DFT results

Compound; Space group; Method; Result
trigonal Co4 Cu3 Ge2; P-3m1; PBEsol+SOC; magnetic moment per atom 0.2 μB/atom
La4ZrPb3O4; I4mm; MACE-MPA-0 (machine-learned potential); lowest optical-branch frequency at the BZ center (negative for an imaginary mode) -46.96 cm-1